- clean (111) surface of silver, Cl atom (bonded to 3 Ag of the surface) of the adsorbed product of the step TiCl4 → TiCl3* + Cl*, coverage 0.87 per nm²: r2SCAN+rVV10 (remark: the product may have lower forms) shortest adsorbate–surface Cl–Ag distance 2.59 Å, max. Cl-Ag bond length (adsorbate-substrate) 2.65 Å, vertical distance above the highest heavy atom of the adsorbate-free surface 2.0 Å